Calculated properties

- Ag1 O2 Pb1 in P4/mmm, #123: hybrid DFT (HSE06) density of states within about 0.2 eV of the Fermi level 0.151 states/eV per atom, mean Fermi velocity 8.951 10⁵ m/s, shear modulus (Hill average) 41.40 GPa, Young's modulus (Hill average) 110.0 GPa, elastic constant C11 253.3 GPa, elastic constant C12 110.1 GPa
- Ga2 Mg1 Zn2 in I4/mmm, #139: DFT (r2SCAN) density of states within about 0.2 eV of the Fermi level 0.242 states/eV per atom
- Al1 Ca1 Mg1 Zn2 in I4̄m2, #119, -0.75% (001) biaxial strain: DFT (r2SCAN) density of states within about 0.2 eV of the Fermi level 0.465 states/eV per atom, energy relative to the unstrained cell 0.583 meV/atom, mean in-plane stress, positive in tension -0.648 GPa
- Hf2BiN in P63/mmc: DFT-LDA density of states within about 0.2 eV of the Fermi level 0.426 states/eV per atom
- Cu1 Mg1 Sc1 in P6̄2m, #189, constrained to the MgScRh lattice: hybrid DFT (HSE06) density of states within about 0.2 eV of the Fermi level 0.716 states/eV per atom
- Ba1 Pt2 Zn4 in I4/mmm, #139: vdW-DF-cx density of states within about 0.2 eV of the Fermi level 0.397 states/eV per atom
- Ge1 Ir1 in P2₁3, #198: DFT-LDA density of states within about 0.2 eV of the Fermi level 0.165 states/eV per atom
- La1 Si2 in P6₃mc, #186: hybrid DFT (HSE06) density of states within about 0.2 eV of the Fermi level 0.431 states/eV per atom